First-principles data

r2SCAN run on Rb2Li2ZrTe4 (space group C222) finished: average volume per atom = 36 Å³ per atom
r2SCAN run on Cu2TlAlSe4 (space group I-42m) finished: formation energy = -0.5 eV per atom
PBEsol run on Na2Nb2Se3Te (space group P3m1) (remark: doubtful) finished: static dielectric constant = 15
LDA run on HfZr2Se6 (space group P-31m), ordered, space group P-31m, 33% unlike pairs (remark: doubtful: it includes the strain energy of another functional's geometry) finished: energy difference ΔE with respect to the P-31m arrangement having 67% dissimilar-atom pairs = 0.292 meV/atom
LDA run on HfCo6Ge6 (space group P6/mmm) finished: DOS within ~0.4 eV of EF = 0.718 states/eV per atom
v2-sregTM run on Pt2VNiGe2 (space group P-4m2) finished: net magnetic moment μ = 0.4 μB/atom
LDA run on KLiCrO4 (space group I-4), +1% (001) biaxial strain finished: computed lowest direct bandgap = 3.144 eV
r2SCAN-L run on LaTiP2 (space group R-3m) finished: average volume per atom = 21 Å³ per atom
rev-vdW-DF2 run on Ge2S3 (space group Pnma) finished: average volume per atom = 20 Å³ per atom
LDA run on TlAgMnSnBr6 (space group R3) finished: average volume per atom = 28 Å³ per atom
PBEsol run on As5P, two-dimensional structure, isotropic in-plane strain of +3% finished: average nearest-neighbor distance ⟨dNN⟩ = 2.421 Å, geometric thickness (center to center of the outermost atoms) = 2.565 Å, smallest first-neighbour distance of arsenic = 2.337 Å, longest As bond length in the first coordination shell = 2.526 Å
LDA run on Te2Se (space group P6_3mc), -1.5% [0001] uniaxial strain finished: hole eff. mass (directional harmonic avg.) = 0.271 m0
DD-RSH-CAM run on Sb4TeSe3Cl4 (space group P3m1), -2.4% biaxial strain in the (0001) plane, other dimensions held (remark: doubtful: the k-points may have missed a band edge, or a crossing of bands) finished: computed band gap Eg = 1.8 eV
WC run on Fe2Pt6CuAg (space group Cm) finished: DOS within ~0.2 eV of EF = 0.694 states/eV per atom, degree of spin polarisation around EF = -32.28 %, largest local magnetic moment (spin contribution) = 3.042 Bohr magnetons
SevenNet-0 (machine-learned potential) run on W2Ru3IrCo2 (space group Pmm2) finished: formation energy = -0.1 eV per atom
PBEsol+DMFT run on MnFeRhGe (space group F-43m) finished: largest persistent d-electron local moment in the paramagnet = 3.438 Bohr magnetons, largest instantaneous d-shell magnetic moment = 3.621 Bohr magnetons